First-principles data

compound	symmetry	case	method	remark	result
wurtzite-type Al$_{0.75}$Sc$_{0.25}$N containing O at 6.25% of anion sites and charge-balancing cation vacancies at 2.08% of cation sites	-	(0001) film at +1% biaxial strain, one quasi-random Al35Sc12N45O3 cell, single domain	r²SCAN+rVV10	not checked against measurements	piezoelectric constant e33 2.30 C/m²; piezoelectric constant e31 -0.62 C/m²; piezoelectric constant e15 -0.20 C/m²; piezoelectric constant e31,f of a clamped film -1.82 C/m²
one Ti atom on free-standing monolayer 1T-PtS2 with two S vacancies, one in each face and as close as they can be	-	at the transition state for passing through	r²SCAN+rVV10	-	distance from the sheet's mid-plane 1.22 Å; Bader charge of Ti 1.56 e; Hirshfeld moment of Ti 0.00 μB; net spin moment 0 μB; shortest Ti-Pt distance 2.31 Å; deformation energy of the sheet 1.47 eV
CCHCH$_{2}$CCCHCHC* → CCH$_{2}$CHC* + CCHCHC* on CN-precovered Ru(0001) (2.0 CN/nm²)	-	1.02 nm² cell	r²SCAN+rVV10//rev-vdW-DF2	the same calculation in rev-vdW-DF2 missed its lab check on clean surfaces' barriers; close to its periodic image, so may depend on the cell's size	activation barrier from the adsorbed reactant 0.89 eV; reverse activation barrier from the separately adsorbed products 1.43 eV; energy of the transition state less that on the clean surface, both relative to the gas 0.16 eV
Hf$_{0.5}$Zr$_{0.5}$O$_{2}$ in the monoclinic P21/c phase, Al substituting on 3.12% of cation sites and F on 1.56% of anion sites	-	stress-free, one quasi-random Zr16Hf15AlO63F cell	DFT-LDA	not checked against measurements	mean optical permittivity 5.06
hexagonal PdBi	P6$_{3}$/mmc	r2SCAN structure	PBEsol + Boltzmann transport with a constant mean free path	the same calculation in r2SCAN missed its lab check	apparent carrier density from the size of the mean Hall coefficient at 295 K 5.21 ×10²² cm⁻³; Hall mobility at 295 K per nm of mean free path 1.17 cm²/(V s)
single gas-phase pair of neutral Te and Bi atoms	-	lowest electronic state found, spin-unrestricted	scalar-relativistic r²SCAN	-	net number of unpaired spins (1.5 Å apart) 1; net number of unpaired spins (1.6 Å apart) 1; net number of unpaired spins (1.8 Å apart) 1; net number of unpaired spins (2 Å apart) 1; net number of unpaired spins (2.2 Å apart) 1; net number of unpaired spins (2.4 Å apart) 1
aqueous conversion of [Hf(C2H3O2)(OH)3(H2O)2] (distorted octahedral, singlet, ligand bound by 1 carboxyl O) to [Hf(C2H3O2)(OH)3(H2O)] (octahedral, singlet, ligand bound by 2 carboxyl O)	-	balanced by liquid water; ligand, in any protonation state: acetate	r²SCAN-D4/SMD//B3LYP-D4 with no outer waters	not checked against measurements	standard Gibbs energy change at 25 °C 5.5 kJ/mol
amorphous In-Ga-Zn-O (In:Ga:Zn = 2:2:1)	-	In atom (neighbours O at 2.12, 2.15, 2.19, 2.20, 2.22 and 2.35 Å; nearest metal Zn at 2.92 Å), defect-free, quenched sample 3	r2SCAN meta-GGA	not checked against measurements; a learned potential made the glass	initial-state In 1s binding-energy shift (relative to its element's mean in the defect-free film) -0.28 eV
gas-phase reaction SrCp2 + HF → SrCpF + CpH	-	-	ωB97M(2)//PBE0-D3(BJ)	not checked against measurements	reaction enthalpy at 298 K 5.4 kJ/mol
2-atom In cluster on bare NiSi(010), in the setting Pnma, whose b is the shortest axis	-	lowest form found, unreacted with the surface	RPBE	the same calculation in r2SCAN+rVV10 missed its lab check; the thin slab distorts; the surface is metastable, as it has a lower form	binding energy per atom against isolated adatoms (positive if bound) -0.07 eV; energy to detach one atom as an isolated adatom -0.14 eV; binding energy per atom against free atoms (positive if bound) 2.56 eV
ZB indium monophosphide	-	ruthenium incorporated on the indium sublattice	r²SCAN+rVV10 with HSE06 band edges	-	highest stable charge 1 e
surface reaction *HCl → *Cl + *H on the Mo(110) surface already carrying 5.3 chlorine atoms per nm²	-	1.12 nm² cell	RPBE//rev-vdW-DF2	not checked against measurements; an adsorbed state may be short-lived; the layer rearranges into a higher form than its reference, and a lower one may exist	reaction energy (each species adsorbed separately) -1.67 eV